Calculated properties

## amorphous In-Ga-Zn-O (In:Ga:Zn = 2:1:3), O atom (neighbours In at 2.05 Å (which has 6 O), In at 2.07 Å (6 O), In at 2.29 Å (5 O), In at 2.50 Å (4 O); 3.19 Å from the defect) at an O vacancy holding one H (charge -1; as H on metal; the missing O was bonded to 2 In and 2 Zn; nearest metals In at 1.4 Å, In at 2.3 Å, Zn at 2.4 Å, Zn at 3.1 Å and Zn at 3.1 Å)
LAK on r2SCAN geometries results
remark: such values missed their lab check; a learned potential made the glass; it may ionize in a larger cell; metals trap two of the electrons, and in HSE06 such forms are almost never as stable as charge +1
quadrupole coupling C_Q of ¹⁷O: 3.48 MHz
field-gradient asymmetry η: 0.41

## amorphous Ga-Zn-O with Ga:Zn = 1:2, O atom (bonded to 4 Zn; 2.88 Å from the defect) at an O vacancy (charge 0; the missing O was bonded to 1 Ga and 3 Zn; nearest metals Zn at 1.4 Å, Zn at 1.8 Å, Zn at 1.8 Å, Ga at 3.2 Å and Zn at 3.2 Å)
HSE06 on r2SCAN geometries results
remark: such values missed their lab check; a learned potential made the glass; includes a lasting rearrangement of the glass
quadrupole coupling C_Q of ¹⁷O: -2.80 MHz

## amorphous In-Ga-Zn-O (In:Ga:Zn = 3:1:1), O atom (bonded to 3 In and 1 Zn at 2.00 to 2.28 Å), defect-free, quenched sample 5
DFT-r2SCAN results
remark: such values missed their lab check; a learned potential made the glass
quadrupole coupling C_Q of ¹⁷O: -1.42 MHz
field-gradient asymmetry η: 0.51

## amorphous In-Ga-Zn oxide (In:Ga:Zn = 3:2:1), O atom (bonded to 3 In and 1 Zn; 2.95 Å from the defect) at an O vacancy (charge +2; the missing O was bonded to 1 In and 2 Ga; nearest metals Ga at 1.7 Å, In at 2.4 Å, Ga at 2.9 Å, Ga at 3.0 Å and In at 3.4 Å)
LAK on r2SCAN geometries results
remark: such values missed their lab check; a learned potential made the glass; includes a lasting rearrangement of the glass
quadrupole coupling C_Q of ¹⁷O: -1.77 MHz

## amorphous Ga-Zn-O with Ga:Zn = 1:1, O atom (bonded to 1 Ga and 2 Zn; 3.82 Å from the defect) at an O vacancy (charge +2; the missing O was bonded to 2 Ga and 1 Zn; nearest metals Ga at 2.0 Å, Ga at 2.1 Å, Zn at 2.5 Å, Ga at 3.3 Å and Ga at 3.4 Å)
HSE06 on r2SCAN geometries results
remark: such values missed their lab check; a learned potential made the glass
quadrupole coupling C_Q of ¹⁷O: 5.00 MHz

## amorphous In-Ga-Zn-O (In:Ga:Zn = 2:1:1), O atom (bonded to 4 In at 2.02 to 2.37 Å), defect-free, quenched sample 8
HSE06 on r2SCAN geometries results
remark: such values missed their lab check; a learned potential made the glass
quadrupole coupling C_Q of ¹⁷O: -2.39 MHz

## amorphous In-Ga-Zn oxide (In:Ga:Zn = 2:3:1), O atom (bonded to 2 In and 2 Ga at 1.88 to 2.61 Å), defect-free, quenched sample 7
DFT-r2SCAN results
remark: such values missed their lab check; a learned potential made the glass
quadrupole coupling C_Q of ¹⁷O: 4.58 MHz
field-gradient asymmetry η: 0.53

## amorphous In-Ga-Zn-O (In:Ga:Zn = 1:4:1), O atom (bonded to 1 In, 2 Ga and 1 Zn; 2.51 Å from the defect) at an O vacancy holding one H (charge -1; as H on metal; the missing O was bonded to 1 In, 1 Ga and 1 Zn; nearest metals Zn at 2.2 Å, Ga at 2.2 Å, In at 2.5 Å, Ga at 2.8 Å and Zn at 3.1 Å)
DFT-r2SCAN results
remark: such values missed their lab check; a learned potential made the glass; it may ionize in a larger cell; metals trap two of the electrons, and in HSE06 such forms are almost never as stable as charge +1
quadrupole coupling C_Q of ¹⁷O: -1.47 MHz
field-gradient asymmetry η: 0.83

## amorphous In-Zn-O with In:Zn = 2:1, O atom (bonded to 3 In at 2.11 to 2.13 Å), defect-free, quenched sample 8
DFT-r2SCAN results
remark: such values missed their lab check; a learned potential made the glass
quadrupole coupling C_Q of ¹⁷O: 3.09 MHz
field-gradient asymmetry η: 0.80

## amorphous In-Ga-Zn oxide (In:Ga:Zn = 1:3:2), O atom (bonded to 3 Ga; 3.20 Å from the defect) at interstitial H (charge +1; as a hydroxyl; nearest metals Ga at 2.5 Å, Ga at 2.5 Å, Ga at 3.3 Å, Zn at 3.4 Å and Ga at 3.5 Å)
LAK on r2SCAN geometries results
remark: such values missed their lab check; a learned potential made the glass
quadrupole coupling C_Q of ¹⁷O: 5.50 MHz

## amorphous In-Ga-Zn-O (In:Ga:Zn = 3:1:2), O atom (bonded to 3 In and 2 Zn; 3.73 Å from the defect) at interstitial H (charge -1; as a hydroxyl; nearest metals Zn at 2.6 Å, In at 2.8 Å, Ga at 2.8 Å, In at 2.8 Å and Zn at 2.9 Å)
HSE06 on r2SCAN geometries results
remark: such values missed their lab check; a learned potential made the glass; it may ionize in a larger cell; metals trap two of the electrons, and in HSE06 such forms are almost never as stable as charge +1
quadrupole coupling C_Q of ¹⁷O: 2.33 MHz

## amorphous In-Zn oxide (In:Zn = 5:1), O atom (bonded to 3 In and 1 Zn; 2.78 Å from the defect) (the lower in coupling of 2 such) at an O vacancy (charge 0; the missing O was bonded to 3 In; nearest metals In at 1.5 Å, In at 1.9 Å, In at 2.7 Å, In at 2.8 Å and Zn at 2.9 Å)
HSE06 on r2SCAN geometries results
remark: such values missed their lab check; a learned potential made the glass
quadrupole coupling C_Q of ¹⁷O: 1.33 MHz

## amorphous In-Zn-O with In:Zn = 1:1, O atom (bonded to 2 In and 1 Zn; to 3 In and 1 Zn without the defect; 2.42 Å from the defect) at an O vacancy (charge +2; the missing O was bonded to 3 In and 1 Zn; nearest metals In at 2.0 Å, Zn at 2.2 Å, In at 2.4 Å, In at 2.5 Å and In at 3.5 Å)
LAK on r2SCAN geometries results
remark: such values missed their lab check; a learned potential made the glass
quadrupole coupling C_Q of ¹⁷O: 4.01 MHz

## amorphous Ga-Zn-O with Ga:Zn = 5:1, O atom (bonded to 3 Ga at 1.81 to 2.03 Å), defect-free, quenched sample 4
HSE06 on r2SCAN geometries results
remark: such values missed their lab check; a learned potential made the glass
quadrupole coupling C_Q of ¹⁷O: 5.41 MHz

## amorphous In-Ga oxide (In:Ga = 1:2), O atom (bonded to 1 In and 2 Ga; 2.85 Å from the defect) at an O vacancy (charge 0; the missing O was bonded to 2 In and 1 Ga; nearest metals In at 1.6 Å, Ga at 1.8 Å, In at 2.7 Å, Ga at 3.0 Å and Ga at 3.3 Å)
DFT-r2SCAN results
remark: such values missed their lab check; a learned potential made the glass
quadrupole coupling C_Q of ¹⁷O: 5.80 MHz
field-gradient asymmetry η: 0.21

## amorphous In-Ga-Zn-O (In:Ga:Zn = 5:1:6), O atom (bonded to 1 In and 3 Zn; 3.60 Å from the defect) at an O vacancy holding two H (charge 0; as one H on metal and a hydroxyl; the missing O was bonded to 2 In and 1 Ga; nearest metals Ga at 1.9 Å, In at 2.3 Å, In at 2.5 Å, Zn at 3.2 Å and Zn at 3.8 Å)
HSE06 on r2SCAN geometries results
remark: such values missed their lab check; a learned potential made the glass; it may ionize in a larger cell
quadrupole coupling C_Q of ¹⁷O: 3.69 MHz

## amorphous In-Ga-Zn-O (In:Ga:Zn = 2:1:2), O atom (bonded to 3 In; 3.07 Å from the defect) at an O vacancy holding one H (charge +1; as H on metal; the missing O was bonded to 1 Ga and 3 Zn; nearest metals Zn at 2.0 Å, Zn at 2.2 Å, Ga at 2.3 Å, Zn at 2.7 Å and Zn at 3.3 Å)
HSE06 on r2SCAN geometries results
remark: such values missed their lab check; a learned potential made the glass
quadrupole coupling C_Q of ¹⁷O: 2.87 MHz

## amorphous In-Ga-O with In:Ga = 1:5, O atom (bonded to 3 Ga; 2.71 Å from the defect) at an O vacancy (charge +2; the missing O was bonded to 4 Ga; nearest metals Ga at 2.2 Å, Ga at 2.3 Å, Ga at 3.1 Å, Ga at 3.1 Å and Ga at 3.1 Å)
HSE06 on r2SCAN geometries results
remark: such values missed their lab check; a learned potential made the glass; includes a lasting rearrangement of the glass
quadrupole coupling C_Q of ¹⁷O: 4.90 MHz

## amorphous In-Ga-Zn oxide (In:Ga:Zn = 5:1:3), O atom (bonded to 3 In and 1 Zn at 2.04 to 2.27 Å), defect-free, quenched sample 6
HSE06 on r2SCAN geometries results
remark: such values missed their lab check; a learned potential made the glass
quadrupole coupling C_Q of ¹⁷O: 1.95 MHz

## amorphous In-Zn-O with In:Zn = 1:2, O atom (bonded to 2 In and 2 Zn; 3.30 Å from the defect) at an O vacancy (charge 0; the missing O was bonded to 2 In and 2 Zn; nearest metals In at 1.5 Å, Zn at 1.9 Å, Zn at 2.4 Å, In at 2.5 Å and Zn at 2.9 Å)
HSE06 on r2SCAN geometries results
remark: such values missed their lab check; a learned potential made the glass; includes a lasting rearrangement of the glass
quadrupole coupling C_Q of ¹⁷O: 2.12 MHz

## amorphous In-Ga-Zn oxide (In:Ga:Zn = 4:1:1), O atom (bonded to 2 In and 1 Ga; 3.13 Å from the defect) at an O vacancy (charge 0; the missing O was bonded to 2 In, 1 Ga and 1 Zn; nearest metals Zn at 1.7 Å, Ga at 1.7 Å, In at 2.4 Å, In at 2.4 Å and Ga at 3.3 Å)
DFT-r2SCAN results
remark: such values missed their lab check; a learned potential made the glass
quadrupole coupling C_Q of ¹⁷O: 5.56 MHz
field-gradient asymmetry η: 0.28

## amorphous In-Ga-Zn-O (In:Ga:Zn = 10:1:1), O atom (bonded to 3 In and 1 Ga; to 2 In and 1 Ga without the defect; 3.26 Å from the defect) at interstitial H (charge -1; as a hydroxyl; nearest metals In at 2.7 Å, In at 2.8 Å, In at 2.8 Å, In at 3.0 Å and In at 3.0 Å)
LAK on r2SCAN geometries results
remark: such values missed their lab check; a learned potential made the glass; metals trap two of the electrons, and in HSE06 such forms are almost never as stable as charge +1; includes a lasting rearrangement of the glass
quadrupole coupling C_Q of ¹⁷O: 2.63 MHz

## amorphous In-Ga-Zn-O (In:Ga:Zn = 1:2:1), O atom (bonded to 2 In and 1 Ga; 2.83 Å from the defect) at an O vacancy holding one H (charge +1; as H on metal; the missing O was bonded to 1 In and 2 Ga; nearest metals Ga at 1.8 Å, Ga at 2.2 Å, In at 3.3 Å, In at 3.4 Å and Ga at 3.5 Å)
DFT-r2SCAN results
remark: such values missed their lab check; a learned potential made the glass
quadrupole coupling C_Q of ¹⁷O: 5.91 MHz
field-gradient asymmetry η: 0.81

## amorphous In-Ga-O with In:Ga = 3:1, O atom (bonded to 2 In and 1 Ga at 1.85 to 2.25 Å), defect-free, quenched sample 8
DFT-r2SCAN results
remark: such values missed their lab check; a learned potential made the glass
quadrupole coupling C_Q of ¹⁷O: -3.02 MHz
field-gradient asymmetry η: 0.73

## amorphous Ga-Zn-O with Ga:Zn = 2:1, O atom (bonded to 2 Ga and 1 Zn; 3.44 Å from the defect) at interstitial H (charge -1; as H on metal; nearest metals Zn at 1.6 Å, Ga at 1.8 Å, Ga at 2.9 Å, Zn at 3.1 Å and Zn at 3.2 Å)
LAK on r2SCAN geometries results
remark: such values missed their lab check; a learned potential made the glass; usually not the lowest form at this charge
quadrupole coupling C_Q of ¹⁷O: 5.59 MHz

## amorphous In-Ga-Zn-O (In:Ga:Zn = 1:1:4), O atom (bonded to 1 In, 1 Ga and 2 Zn; 2.80 Å from the defect) at interstitial H (charge -1; as H on metal; nearest metals In at 1.8 Å, In at 2.1 Å, Zn at 2.2 Å, Zn at 2.4 Å and Zn at 3.2 Å)
LAK on r2SCAN geometries results
remark: such values missed their lab check; a learned potential made the glass; usually not the lowest form at this charge
quadrupole coupling C_Q of ¹⁷O: 2.67 MHz

## amorphous form of InGaZnO4, O atom (bonded to 2 Ga and 1 Zn; 3.71 Å from the defect) at interstitial H (charge -1; as H on metal; nearest metals Zn at 1.6 Å, In at 1.9 Å, Zn at 2.5 Å, Ga at 3.5 Å and Ga at 3.5 Å)
HSE06 on r2SCAN geometries results
remark: such values missed their lab check; a learned potential made the glass; usually not the lowest form at this charge
quadrupole coupling C_Q of ¹⁷O: -4.62 MHz

## amorphous In-Zn oxide (In:Zn = 1:5), O atom (bonded to 1 In and 3 Zn at 1.96 to 2.25 Å), defect-free, quenched sample 3
DFT-r2SCAN results
remark: such values missed their lab check; a learned potential made the glass
quadrupole coupling C_Q of ¹⁷O: 2.18 MHz
field-gradient asymmetry η: 0.46

## amorphous In-Ga oxide (In:Ga = 2:1), O atom (bonded to 3 In and 1 Ga; 3.07 Å from the defect) at interstitial H (charge -1; as H on metal; nearest metals Ga at 1.8 Å, In at 1.9 Å, Ga at 2.5 Å, Ga at 2.9 Å and Ga at 3.1 Å)
DFT-r2SCAN results
remark: such values missed their lab check; a learned potential made the glass; usually not the lowest form at this charge
quadrupole coupling C_Q of ¹⁷O: 4.40 MHz
field-gradient asymmetry η: 0.39

## amorphous In2O3, O atom (bonded to 4 In at 2.10 to 2.48 Å), defect-free, quenched sample 5
DFT-r2SCAN results
remark: such values missed their lab check; a learned potential made the glass
quadrupole coupling C_Q of ¹⁷O: -2.98 MHz
field-gradient asymmetry η: 0.29

## amorphous form of Ga2O3, O atom (bonded to 3 Ga at 1.86 to 2.03 Å), defect-free, quenched sample 8
DFT-r2SCAN results
remark: such values missed their lab check; a learned potential made the glass
quadrupole coupling C_Q of ¹⁷O: 5.16 MHz
field-gradient asymmetry η: 0.58

## amorphous In-Ga-O with In:Ga = 1:1, O atom (bonded to 1 In and 2 Ga; 1.79 Å from the defect) at an O vacancy with one H 2.4 Å away (charge -1; as H on metal; the missing O was bonded to 1 In and 2 Ga; the metals nearest to the vacant site are Ga at 1.3 Å, In at 1.9 Å, Ga at 2.2 Å, Ga at 3.6 Å and In at 3.6 Å)
DFT-r2SCAN results
remark: such values missed their lab check; a learned potential made the glass; metals trap two of the electrons, and in HSE06 such forms are almost never as stable as charge +1
quadrupole coupling C_Q of ¹⁷O: 5.27 MHz
field-gradient asymmetry η: 0.68